Simulation summary

Cd3Zn3S5Se in P3m1 / PET-OMat-S (machine-learned potential) / volume: 24 Å³ per atom